First-principles data

r2SCAN+SOC gives HfIr8 [I4/mmm] (remark: doubtful: it includes the strain energy of another functional's geometry) an E$_{f}$ of -0.28 eV atom⁻¹.
optB86b-vdW predicts that the In$_\text{Nb}$ defect (site 1 of 2) in Nb$_{2}$W$_{3}$Si$_{3}$C$_{8}$ [P3m1] (12.5% In) has a density of states N(E) averaged over approximately E$_{F}$ ± 0.4 eV of 0.447 states/eV per atom.
HSEsol gives a (110) slab of Pb$_{2}$Sn$_{4}$S$_{3}$Se$_{3}$ [P2/m] (10.8 Å film) an electron affinity (EA) of 4.22 eV.
optB88-vdW predicts that a freestanding sheet of InBiS [C2/m] (2 layers) has a valence band maximum below the vacuum level of 4.97 eV.